First-principles data

r²SCAN+rVV10 predicts that chalcopyrite InCuTe2 has an energy above hull of 0.0 meV/atom, a cohesive energy of 3.28 eV/atom, a density of 6.04 g/cm³ and a formation energy with spin-orbit coupling of -0.326 eV/atom. As measured, InCuTe2 (I-42d) has a cohesive energy of 2.78 eV per atom (heat of atomization), a density of 6.1 g/cm³ (chalcopyrite) and a formation enthalpy of -0.2775 eV/atom.
DFT-r2SCAN gives the (001) surface of β-CdP2 (space group P43212) (ending in Cd over P) a surface energy of 0.49 J/m².
DFT-r2SCAN gives VBi6O12 (space group R-3) a volume of 14.7 Å³ per atom.
DFT-r2SCAN predicts that a neutral Pd vacancy in Hf6Pd7Al16 (space group Fm-3m) (site 4a at 0 0 0, Pd-rich) has a formation energy of 2.65 eV.
DFT-r2SCAN gives a (0 0 1)-oriented surface of Ga3ZnTi2 (space group Cmmm) (half a layer of ZnGa2 termination above Ti2Ga) a tensile surface stress averaged over directions of 1.8 N/m.
DFT-HSE06 gives the (20-1) surface of Ba2UO2(PO4)2 (space group C2/m) (ending in Ba over O, from the bulk band edges) an electron affinity of 2.15 eV.
r²SCAN with HSE06 band edges gives O on P's site in pyrite-type PtP2 (space group Pa-3) (in the growth that favours it most) (remark: further charges may be stable) a formation energy with Fermi level in mid gap of 1.92 eV.
r²SCAN+rVV10 gives a self-trapped electron in BaCaZnP2 (space group Cmc21) (remark: no self-trapped carrier was found) a trapping energy of 0.00 eV.
DFT-r2SCAN gives a random alloy of Ru0.25Ti0.75O2 (space group P42/mnm) a formation energy of -2.76 eV per atom.
r²SCAN with HSE06 band edges gives a vacancy on the N sublattice in Al2GaN3 (space group Cc) (site 4a at 0.37 0.41 0.12, in the growth that favours it most) a formation energy with Fermi level at valence band top (charge +3) of -1.17 eV, a formation energy with Fermi level at valence band top (charge +2) of -0.63 eV, a formation energy with Fermi level at valence band top (charge +1) of 0.15 eV, a formation energy with Fermi level at valence band top (charge 0) of 3.74 eV, a formation energy with Fermi level at valence band top (charge -1) of 7.82 eV and a formation energy with Fermi level at valence band top (charge -2) of 12.76 eV.
r²SCAN with HSE06 band edges predicts that a vacancy on the P sublattice in MgSiAsP (space group I212121) (in the growth that favours it most) (remark: further charges may be stable) has a formation energy with Fermi level at valence band top (charge +3) of 1.43 eV, a formation energy with Fermi level at valence band top (charge +2) of 1.70 eV, a formation energy with Fermi level at valence band top (charge +1) of 1.92 eV, a formation energy with Fermi level at valence band top (charge 0) of 2.77 eV and a formation energy with Fermi level at valence band top (charge -1) of 3.88 eV.
PBE0 gives Mg substituting for Hf adjacent to Ga substituting for Hf in ZrHfO4 (space group Pc) (an ordered alloy) (remark: the host may rearrange around Ga_Hf–Mg_Hf(0); the host may rearrange around Mg_Hf(0)) a binding energy (positive if they attract) (Ga_Hf(0) + Mg_Hf(0) → Ga_Hf–Mg_Hf(0)) of 1.08 eV.